Calculated properties

Our DFT code (PBE) gives Pt(111)-supported Au3Pt with an interlayer of Pd (150 °C) a center of the d band of -3.29 eV, a lowest ΔE for place exchange with the second layer of -0.03 eV, a ΔE_ads(CO) of -1.72 eV, a M–CO stretching frequency of atop CO of 494 cm^-1 and a wavenumber of the C–O stretching vibration of CO adsorbed atop of 2061 cm^-1.
VASP (RPBE) predicts that Pt–Ir–Pt(111) has a center of the d band of -2.29 eV, a lowest ΔE for place exchange with the second layer of 0.29 eV, a deviation of OH above the scaling line of 0.08 eV and an overpotential for O₂ reduction of 0.684 V.
RPBE predicts that Pd/Ni/Rh(111), 100 °C has a center of the d band of -2.14 eV and a lowest ΔE for place exchange with the second layer of 0.42 eV.
RPBE predicts that Rh3Ag/Rh(111) under +1.5% strain has a center of the d band of -1.59 eV, a lowest ΔE for place exchange with the second layer of 1.11 eV and a deviation of OH above the scaling line of 0.06 eV.